Simulation summary

C10H8ClNO2S (P-1) by r2SCAN+D3(BJ) (remark: doubtful) → hole mass (harmonic mean over directions) 5.370 m_e
ScO₂ (C2/m), (001) plane strained biaxially by +1.2% by HSE → lattice constant a 6.631 Å, lattice constant b 3.404 Å, lattice constant c 5.675 Å, density 4.010 g/cm³, mean distance to the nearest neighbour 1.874 Å, shortest distance from O to its first shell of neighbours 1.427 Å
ordered Ta₂.₅Nb₀.₅CAs (Amm2) by GGA-PBEsol → volume 14.5 Å³/atom
TbPtAs (F4̄3m) by BEEF-vdW → bulk modulus 87 GPa
Cd₂Al₂Se₃Te₂ (P3̄m1), (0001) plane strained biaxially by +1.5% by HSE06+D3 → lattice constant a 4.173 Å, lattice constant c 16.63 Å, density 5.104 g/cm³, mean distance to the nearest neighbour 2.557 Å, shortest distance from Al to its first shell of neighbours 2.299 Å, longest distance from Al to its first shell of neighbours 2.299 Å
Ti₂CrMo (P4/mmm) by r2SCAN+rVV10 → theoretical band gap 0.00 eV
IrNi₅ (C2/m), ε_[001] = -0.8%, uniaxial by GGA-PBEsol → volume 11.0 Å³/atom
Hf₃Pt₅ (Pbam), at the lattice parameters of Hf₃Rh₅ by r2SCAN+rVV10 (remark: doubtful: the average over energy may be far from the value at the Fermi level itself, and can even change the other way) → density of states within about 0.4 eV of the Fermi level 0.501 states/eV per atom
chalcopyrite AgInSe₂ (I4̄2d), ε_[001] = +2.4%, uniaxial by B1WC → onset of strong absorption (10 per μm) 2.180 eV, reflectance at 589 nm 24.77 %, refractive index at 589 nm 2.911, extinction coefficient at 589 nm 0.427, refractive index at 193 nm 2.335, extinction coefficient at 193 nm 1.509; vs measured: unstrained AgInSe2 (chalcopyrite, I-42d): refractive index 2.62 (at 10600 nm)
Sn₂Ta₂O₇ (C2/m), (001) plane strained biaxially by +2% by GGA-PBEsol → hole mass (harmonic mean over directions) 0.888 m_e, energy relative to the unstrained cell 5.265 meV/atom, mean in-plane stress, positive in tension 3.191 GPa
YPd₅Al₂ (I4/mmm) by WC → density of states within about 0.2 eV of the Fermi level 0.270 states/eV per atom
Ti₃VCo₄ (P4/mmm) by PBEsol+DMFT → largest lasting moment of a d shell in the paramagnet 0.583 μB, largest instantaneous moment of a d shell 1.983 μB, mass enhancement of the quasiparticles 1.757